DFT results

According to PBE0-D3(BJ) on r²SCAN+rVV10 geometries, one Kr atom in sp²-bonded amorphous BN (most stable site in a single supercell, center 3.13 Å from the nearest unperturbed host atom, shortest guest–host distance d(Kr–B) = 3.16 Å) (remark: not checked against measurements; the glass is a bond-switching model) has a solution energy (from the free gas, negative if bound) of -0.21 eV.
At the PBEsol on r²SCAN geometries level, Na on Ta's site in TaSi2 (P6222) (remark: not checked against measurements) shows a solution energy (against bulk Na and bulk Ta) of 3.84 eV.
According to DD-PBE0 on r²SCAN geometries, an extra Cu atom in amorphous In2O3 (charge +2, Fermi level at mid-gap, mean over cells' lowest sites) (remark: not checked against measurements; a learned potential made the glass) has a solution energy (against a free Cu atom) of -4.88 eV.
According to r²SCAN on r²SCAN+rVV10 geometries, one NH3 molecule in SiCO glass without hydrogen (carbon content 9 at.%, represented by Si42C10O64) (most stable site in a single supercell, center 2.42 Å from the nearest unperturbed host atom, shortest guest–host distance d(N–Si) = 2.03 Å) (remark: not checked against measurements; the glass is a bond-switching model; for the intact gas, which may also react with the glass) has a solution energy (from the free gas, negative if bound) of -0.57 eV.
At the DFT-r2SCAN level, one hydrogen atom captured by a single vacancy in cubic Mo (#229) (H coordinated by 5 Mo, vacancy formation energy included, H referenced to gas-phase H2) (remark: not checked against measurements) shows a solution energy (without zero-point energy) of 2.66 eV and a solution energy (with zero-point energy) of 2.65 eV.
According to DD-PBE0 on r²SCAN geometries, a single interstitial Mo atom in a-Si4O5N2 (charge q = +2, EF − E_VBM = Eg/2, mean of the per-cell minimum-energy sites) (remark: not checked against measurements; a learned potential made the glass) has a solution energy (against a free Mo atom) of -1.39 eV.
According to DD-PBE0 on r²SCAN geometries, Co interstitial in carbon-doped oxide (SiCOH) with CH3:Si = 2:3 (charge q = -1, EF − E_VBM = Eg/2, mean of the per-cell minimum-energy sites) (remark: not checked against measurements; the glass is a bond-switching model) has a solution energy (against a free Co atom) of 2.47 eV.
At the rev-vdW-DF2 on r²SCAN+rVV10 geometries level, one CO2 molecule in vitreous SiO2 (most stable site in a single supercell, center 3.17 Å from the nearest unperturbed host atom, shortest guest–host distance d(O–O) = 3.04 Å) (remark: not checked against measurements; a learned potential made the glass) shows a solution energy (from the free gas, negative if bound) of -0.41 eV.
At the PBEsol on rescaled r²SCAN geometries level, one oxygen atom captured by a single vacancy in cubic Pd (#225) (O coordinated by 3 Pd, vacancy formation energy included, O from H2O releasing H2) (remark: not checked against measurements; run without spin, though r2SCAN would give the crystal moments) shows a solution energy (without zero-point energy) of 3.84 eV and a solution energy (with zero-point energy from r2SCAN) of 3.62 eV.
According to r²SCAN+rVV10 on r²SCAN geometries, one excess La atom in hydrogenated a-SiN at 20 at.% H (charge q = +1, EF − E_VBM = Eg/2, mean of the per-cell minimum-energy sites) (remark: not checked against measurements; the glass is a bond-switching model; the guest binds to a flaw of the glass in some cells) has a solution energy (against bulk La) of -3.48 eV and a solution energy (against a free La atom) of -7.70 eV.
According to r²SCAN+rVV10, one N2 molecule in amorphous organosilicate dielectric (SiCOH) with a CH2 bridge fraction of 0.25 (model composition Si32C16O48H32) (most stable site in a single supercell, center 2.8 Å from the nearest unperturbed host atom, shortest guest–host distance d(N–H) = 2.88 Å) (remark: not checked against measurements; the glass is a bond-switching model) has a solution energy (from the free gas, negative if bound) of -0.24 eV and a zero-point correction to the solution energy of 0.02 eV.
At the PBEsol on r²SCAN geometries level, Si at an interstitial site in cubic HfN (#225) (remark: not checked against measurements; it pushes an atom of N off its site) shows a solution energy (against bulk Si) of 7.51 eV.